Computed values

## Hf₂TiMoN₄ (space group P2/m)
HSE03 results
theoretical bandgap energy: 0.00 eV

## MgPbC₄N₄S₄ (space group I-4), cell parameters taken from MgHgC₄N₄S₄
r2SCAN+rVV10+SOC results
remark: doubtful: it relaxed to a cell whose proportions differ from the given one's by over 8%
theoretical bandgap energy: 2.24 eV

## tetragonal potassium azide, -3% uniaxial deformation along [100]
PBEsol results
theoretical bandgap energy: 4.14 eV

## LiTaSe₃ (space group R3c)
LDA results
remark: doubtful: the cells may differ in a second way, such as a distortion that only some of them made, so their differences needn't come from the stated change
theoretical bandgap energy: 0.75 eV

## SrMo₂Ge₂C (space group P4/mmm)
r²SCAN results
theoretical bandgap energy: 0.00 eV

## CaPtAu₂ (space group P4/mmm)
PBEsol results
theoretical bandgap energy: 0.00 eV

## Cr₆ZnSi (space group P4/mmm)
rMS-RPBEl results
remark: doubtful
theoretical bandgap energy: 0.00 eV

## ZrGe₂S₂Se₄ (space group C2), cell parameters taken from ZrHf₂S₂Se₄
PBEsol results
theoretical bandgap energy: 0.00 eV

## Co₃Cu (space group P4/mmm)
mBEEF results
theoretical bandgap energy: 0.00 eV

## PbCd₂SeTe₂ (space group Cm)
MS2 results
theoretical bandgap energy: 1.44 eV

## Ga₃Al₄P₃As₄ (space group R3m), cell parameters taken from In₃Al₄P₃As₄
HSE06 results
theoretical bandgap energy: 1.47 eV

## Ru₂AgCu₃ (space group Amm2), external pressure of 3 GPa
HSE06 results
theoretical bandgap energy: 0.00 eV

## TaW₂MoCo₂ (space group Fmm2)
HSE06 results
theoretical bandgap energy: 0.00 eV

## ordered Ta₀.₂₅Nb₀.₇₅C (space group I4/mmm)
PBEsol results
theoretical bandgap energy: 0.00 eV

## Sr₂AuO₂Br (space group R-3m), cell parameters taken from Sr₂AgO₂Br
r2SCAN+D4 results
theoretical bandgap energy: 3.09 eV

## AlGaSSe₂ (space group R3m)
rVV10 results
theoretical bandgap energy: 1.26 eV